First-principles data

## Y$_3$Si$_6$N$_{11}$ in P4bm, tetragonal
PBE results
E$_f$: -1.36 eV/atom

## BaBF$_4$I in F$\bar{4}$3m, cubic
PET-MAD-S 1.6 (machine-learned potential) results
remark: without LO-TO splitting
highest phonon wavenumber at q = 0 (without LO–TO splitting): 1007 cm^-1